Compound; Case; Theory; Remark; Result
amorphous In-Ga-Zn-O (In:Ga:Zn = 1:1:2); "O vacancy holding one H (charge 0; as H on metal; the missing O was bonded to 1 In, 1 Ga and 2 Zn; nearest metals Ga at 1.8 Å, Zn at 2.3 Å, In at 2.5 Å, Zn at 2.5 Å and Ga at 3.4 Å)"; HSE06 hybrid DFT; "not checked against measurements; a learned potential made the glass"; energy relative to the average of the states with one more and one fewer electron (positive means this form is never stable) 0.90 eV
NaCl-type AlN with Cr substituting 25% of the cations; stress-free, one quasi-random Al36Cr12N48 cell; HSE06 on r2SCAN+rVV10 geometries; "not checked against measurements; an electronic state is unsure"; "VBM relative to wurtzite, aligned at the anions -1.21 eV; LUMO level relative to the wurtzite phase's LUMO, aligned at the anions 0.69 eV"